Simulation summary

* reactant complex of the gas-phase abstraction Ti(N(CH3)2)2Cl2 + OH → Ti(CH3NCH2)(N(CH3)2)Cl2 + H2O, doublet spin state: PBE0-D3(BJ)//ωB97X-D3(BJ) (remark: not checked against measurements) relative enthalpy at 298 K (vs. separated reactants) -200.5 kJ/mol
* reactant complex of the gas-phase abstraction Ru(CH3)Cp(CO)2 + Cl → Ru(CH2)Cp(CO)2 + HCl, doublet spin state: r2SCAN-D4//ωB97X-D3(BJ) (remark: not checked against measurements) relative enthalpy at 298 K (vs. separated reactants) -97.3 kJ/mol
* the reactant complex of the gas-phase ligand exchange Nb(CH3)2Cl3 + Al(CH3)3 → Nb(CH3)3Cl2 + Al(CH3)2Cl, singlet: r2SCAN-D4//ωB97X-D3(BJ) (remark: not checked against measurements) relative enthalpy at 298 K (vs. separated reactants) -30.5 kJ/mol
* the reactant complex of the gas-phase protolysis Sn(N(CH3)2)4 + N2H4 → Sn(N(CH3)2)3(NH2NH) + HN(CH3)2, singlet: PBE0-D3(BJ)//ωB97X-D3(BJ) (remark: not checked against measurements) relative enthalpy at 298 K (vs. separated reactants) -27.0 kJ/mol
* intermediate of the gas-phase ligand exchange PtH(CH3)(cod) + AlH3 → PtH2(cod) + AlH2(CH3), singlet, with both the old and the new bonds; cod: 1,5-cyclooctadiene: r2SCAN-D4//ωB97X-D3(BJ) (remark: not checked against measurements) relative enthalpy at 298 K (vs. separated reactants) -104.2 kJ/mol
* ligand-transfer intermediate in the gas-phase reaction Hf(CH₃O)₄ + SiH₂Cl₂ → Hf(CH₃O)₃Cl + SiH₂ClOCH₃, spin multiplicity 1, containing both the breaking and the forming bonds: PBE0-D3(BJ)//ωB97X-D3(BJ) (remark: not checked against measurements) relative enthalpy at 298 K (vs. separated reactants) -34.4 kJ/mol
* initial complex formed between MoCl₂F₃ and HF in the gas phase before protolytic cleavage to MoClF₄ and HCl, doublet spin state: PBE0-D3(BJ)//ωB97X-D3(BJ) (remark: not checked against measurements) relative enthalpy at 298 K (vs. separated reactants) -30.2 kJ/mol
* reactant complex of the gas-phase abstraction Ti(N(CH3)2)2Cl2 + H → Ti(CH3NCH2)(N(CH3)2)Cl2 + H2, doublet spin state: PBE0-D3(BJ)//ωB97X-D3(BJ) (remark: not checked against measurements) relative enthalpy at 298 K (vs. separated reactants) -1.2 kJ/mol